HSE06 predicts that the complex formed by a substitutional F impurity at the O site and a missing Sn atom in rutile stannic oxide (space group P4<sub>2</sub>/mnm, no. 136) (-2 charge state, S = 1/2, symmetry close to C1) has a summed spin population Σρ(F) of 0.00 electrons, a summed spin population Σρ(O) of 1.01 electrons and a summed spin population Σρ(Sn) of -0.01 electrons. B3LYP-D4/C-PCM gives the fifth transition state in the aqueous cleavage of the Si-N bond of Si(NH2)F2-NH2 (a cluster model of silicon nitride) by F⁻ (3 further explicit waters, etchant at 1 mol/L, associative path; at this point: H transfer) an internuclear distance of the scissile Si–N bond to the leaving group of 1.983 Å and an imaginary-mode frequency ν<sub>i</sub> (magnitude) of 950 cm⁻¹. ωB97M(2)//PBE0-D3(BJ) predicts that the gas-phase reaction ReMe(CO)5 → Re(CO)5 + Me has a bond strength as the dissociation enthalpy at T = 298 K of 248.4 kJ/mol. ωB97M-V/C-PCM//B3LYP-D4 predicts that H<sub>2</sub>O<sub>2</sub>-mediated Y–O bond scission in the Y<sub>2</sub>O<sub>3</sub> model cluster YF<sub>2</sub>(H<sub>2</sub>O)-OY(OH)<sub>2</sub>(H<sub>2</sub>O) in water without cleavage of the etchant's O–O bond (+3 explicit H₂O, c(etchant) = 1 mol/L, metal first coordinates the entering group, alternative to the most favorable path found) (remark: this method missed its lab check; the metal has fewer neighbors than in many solids, so may react far more easily than its film; the metal may hold too few waters; ωB97M-V's barriers on metals are below measured ones; forms with a further bridge, which can be much lower, were left out) has a Δ‡G at 25 °C (greatest increase from the reactants or any preceding local minimum) of 55.8 kJ/mol. LC-ωPBE-D3(BJ)/SMD//B3LYP-D4 predicts that the Si-N bond-breaking step in wet etching of hydrogen-rich nitride or polysilazane by aqueous HF<sub>2</sub>⁻ (cluster model SiH<sub>2</sub>(NH<sub>2</sub>)-NHSiH<sub>3</sub>) (3 added explicit waters, c(etchant) = 1 mol/L, along the associative path) (remark: this method missed its lab check; no saddle was found, so a constrained structure stands in for it) has a free energy of the Si–N bond-breaking transition state TS4 relative to the isolated reactants at 25 °C of 3.9 kJ/mol. r²SCAN predicts that an In atom (bonded to 5 O at 2.03 to 2.56 Å) in amorphous In-Ga-Zn oxide (In:Ga:Zn = 3:1:1) (defect-free, quenched sample 2) (remark: such values missed their lab check, which had only other elements; a learned potential made the glass) has a ¹¹⁵In quadrupolar coupling constant C_Q of -271 MHz and an EFG asymmetry parameter η of 0.24. r2SCAN on HSE06 geometries gives In on Hf's site next to a vacancy of O in monoclinic HfO2 (space group P21/c) (charge 0, spin 1/2, on the O site with 3 Hf at a mean 2.08 Å, about C1 symmetry) (remark: this charge is never the stable one) a summed spin population Σρ(Hf) of 0.26 electrons, a summed spin population Σρ(In) of 0.32 electrons and a summed spin population Σρ(O) of 0.42 electrons. r2SCAN+rVV10//rev-vdW-DF2 gives MoNF<sub>2</sub>* → MoNF* + F* on the Mo/N-terminated β-Mo<sub>2</sub>N(001) surface (remark: the same calculation in rev-vdW-DF2 missed its lab check) a transition-state energy relative to the adsorbed reactant of 0.63 eV. r2SCAN+rVV10 predicts that atomic Cl adsorbed on hydroxylated anatase TiO2(001), with 4.7 terminal OH per nm² (coverage of 0.78 nm⁻²) (remark: the real surface's reconstruction is left out) has a closest bonding distance of adsorbate Cl to surface O of 2.36 Å and a min. d(H···Cl), H-bond with surface O-H as the donor of 2.11 Å. harmonic transition-state theory on rev-vdW-DF2 predicts that the reaction TaBr3* → TaBr2* + Br* on Si-terminated TaSi2(10-12) (remark: this method missed its lab check on barriers) has a log10 of the reverse rate coefficient in s⁻¹ per surface site at 300 °C, for unit coverages of the reacting species of 9.3. r²SCAN predicts that a free-standing (111) slab, 2.36 nm thick, of cubic scandium trialuminide (Al<sub>3</sub>Sc) (space group Pm-3m, no. 221) (10 monolayers, 300 K, transport along [1-21]) (remark: not checked against measurements) has a ballistic conductance divided by width (G<sub>b</sub>/W) of 11.9 G₀/nm, an area-normalized ballistic conductance of 0.390 ×10¹⁵ S/m², a ballistic conductance per unit area relative to bulk of 0.694 and a conductivity normalised by its bulk value at the same constant τ of 0.427. PBEsol ΔSCF on r2SCAN+rVV10 geometries gives a C atom (bonded to H, O and C, and to Ti of the surface) of intact adsorbed benzaldehyde on (111) surface of TiN with a full oxygen overlayer where the next nitrogen layer would lie and hydrogen on every third oxygen atom (surface coverage 1.08 nm⁻²) (remark: its lab check passed, but had no case like this; an idealized termination; a bond of the surface opens) a BE(C 1s) relative to the Fermi edge with single-line experimental calibration of 284.93 eV.